Calculated properties

Compound	Case	Method	Remark	Nearest Mo neighbor distance of the As solute [Å]	Nearest Si neighbor distance of the As solute [Å]	Nearest N neighbor distance of the As solute [Å]	Bader partial charge of the As impurity atom [e]	V_Voronoi of the As solute [Å3]
As substituting for Si at the coincidence interface of tetragonal MoSi₂(110) with N-terminated WC-type TaN(0001)	most stable site, one solute atom per 0.71 nm², matched at 4:9 surface cells, rotated by 0.1°, TaN strained by 2.8% and 2.5%	DFT-r2SCAN	an idealized interface, with no sites tried inside the TaN	2.58	2.58	3.43	-0.49	17.4